Calculated properties

tetragonal ZrCo2Cu (space group No. 123) was studied in r²SCAN, where its ΔH_f equals -0.03 eV per atom.

Within HSE, monoclinic ZnFe2(PO4)2 (space group No. 15) is found to have a theoretical direct gap E_g^dir of 3.26 eV.